Calculated properties

compound & case & method & remark & result \\
\hline
gaseous SnMe2Br & name: bromodimethyltin & binary-encounter-Bethe (BEB) theory on G0W0 levels//ωB97X-D3(BJ) & not checked against measurements & 70 eV total electron ionisation (EI) cross-section 15.4 Å²; 100 eV total electron ionisation (EI) cross-section 14.4 Å²; 200 eV total electron ionisation (EI) cross-section 10.7 Å²; 500 eV total electron ionisation (EI) cross-section 5.99 Å²; 1000 eV total electron ionisation (EI) cross-section 3.56 Å² \\
elementary step acac* + HCOOH* -> Hacac* + HCOO* on the Ir(100) surface & Hacac: acetylacetone (enol), acac: acetylacetonate & optB88-vdW//rev-vdW-DF2 & not checked against measurements & reaction energy with each species adsorbed separately -0.68 eV \\
a-Ga-Zn-O (cation ratio Ga:Zn = 1:1) & O atom (bonded to 3 Ga; 2.75 Å from the defect) at interstitial H (charge -1; as a hydroxyl; nearest metals Zn at 2.5 Å, Ga at 2.6 Å, Ga at 2.6 Å, Zn at 2.7 Å and Zn at 2.9 Å) & HSE06 on r2SCAN geometries & such values missed their lab check; a learned potential made the glass; metals trap two of the electrons & C_Q(¹⁷O) 5.98 MHz \\
the reaction Ru(Me-amd)2(CO)2* + O* → Ru(CH3NC(CH3)NCH2)(Me-amd)(CO)2* + OH* on Ru(0001) precovered with 5.0 O per nm² & 1.59 nm² cell, Me-amd: N,N'-dimethylacetamidinate & rev-vdW-DF2 & this method missed its lab check on clean surfaces' barriers; the clean surface was searched harder than the layer; the clean surface's cell may differ in width & change in apparent activation energy relative to the clean surface, both measured from the gas phase 1.52 eV \\